Computed values

TaNbVRu (space group P4mm) | r2SCAN meta-GGA | wavelength at the reflectance minimum 520 nm | reflectance R(λ_dip) 52 %
CaThGa3 (space group Cmcm) | r2SCAN meta-GGA | density of states at the Fermi energy 0.41 per eV per atom
RbNaOsF6 (space group P312) | r2SCAN meta-GGA | average volume of rubidium atoms by Bader partitioning 27.3 Å3 | average volume of sodium atoms by Bader partitioning 8.3 Å3 | average volume of osmium atoms by Bader partitioning 12.3 Å3 | average volume of fluorine atoms by Bader partitioning 16.9 Å3
SrNdAgS3 (space group C2/m) | r2SCAN meta-GGA | electron density-of-states effective mass 0.50 mₑ | effective density of states at the conduction band edge at 300 K 8.9e+18 cm⁻³ | CB1–CB2 separation 0.64 eV | hole effective mass mp* 0.69 mₑ | mdh* 1.3 mₑ | 300 K effective density of valence-band states NV 3.7e+19 cm⁻³